Formula  Space group  System  Functional  Remark  Axial hyperfine parameter b of ⁹¹Zr (defined by A∥ = a + 2b) [MHz]
baddeleyite (ZrO₂)  -  Sr dopant on a Zr site (SrZr), charge -1, spin 1/2, about C1 symmetry, nucleus: Zr with 7 O at 2.03 to 2.44 Å, 2.04 Å from the atom with the most spin  PBEsol on HSE06 geometries  this charge is never the stable one; the isotropic part lacks core polarization  0.61
ZrHfO₄  #7  W–vacancy defect pair (WHf–VO), polar orthorhombic phase, Hf and Zr in alternate (001) planes, charge +1, spin 1/2, on the O site with 2 Hf and 2 Zr at a mean 2.19 Å, about C1 symmetry, nucleus: Zr with 6 O at 2.03 to 2.34 Å, 3.35 Å from the atom with the most spin  DD-PBE0 on HSE06 geometries  hardly checked against measurements for such a metal; the isotropic part lacks core polarization  1.14